Compound	Space group	measured	Method	Result
RbAgO	I4/mmm	-	r²SCAN	high-frequency dielectric constant ε∞ (r2SCAN) 3.62
Zr6AuIn	Fm-3m	-	r²SCAN	total magnetic moment per atom 0.0 μB/atom
CsCl-type PdAl	-	-	PBEsol, harmonic	lowest Γ-point optical phonon frequency (PBEsol, negative if imaginary) 238 cm^-1; ω_max(Γ) (PBEsol, no NAC) 238 cm^-1; lowest phonon frequency at cell-doubling q-points (PBEsol, negative if imaginary) 94 cm^-1; most negative phonon frequency in PBEsol (negative denotes imaginary, 0 if there are no imaginary modes) 0 cm^-1; maximum phonon frequency (PBEsol) 333 cm^-1; centroid of the PBEsol phonon density of states 182 cm^-1
Hg4In4Pb9	I4/m	-	r²SCAN	theoretical density 10.67 g/cm3; cohesive energy per atom 2.15 eV/atom; electronic density of states at the Fermi level N(EF) 0.457 per eV per atom
Li₂LaAs₂	P-3m1	-	r²SCAN	theoretical density 4.32 g/cm3; energy relative to competing phases 149 meV atom⁻¹; cohesive energy per atom 3.61 eV/atom; electronic density of states at the Fermi level N(EF) 0.76 per eV per atom
ThHgAsP	R3m	-	HSE06	total magnetic moment per atom 0.0 μB/atom
CuGaGe₂P₄	P-42c	-	r²SCAN	lattice contribution to the thermal conductivity at 300 K (directional average, single isotope per element, r2SCAN + BTE) 57.42 W/(m·K); relative weight of four-phonon processes in the scattering of heat-conducting phonons at 300 K (r2SCAN Boltzmann transport) 10 %; relative increase in r²SCAN κ_lat at T = 300 K on removing phonon-isotope scattering 9.2 %
PbGeBr₂Cl₂	P2₁/m	-	r²SCAN, of the electrons alone, at long wavelengths	optical birefringence 0.230; index of refraction (n) 2.292
AgCrGeS₄	P2/m	-	r²SCAN	average electron effective mass 0.99 m_e
TaVP	Pnma	-	PBEsol	total magnetic moment per atom 0.0 μB/atom
A15 Nb3Sn	Pm-3n	electron–phonon coupling constant 1.67	linear response in r²SCAN	electron-phonon coupling constant λ (r2SCAN) 1.87
LaPdBi2	P4/nmm	-	r²SCAN+rVV10, from the Fermi surface	average plasma frequency 3.79 eV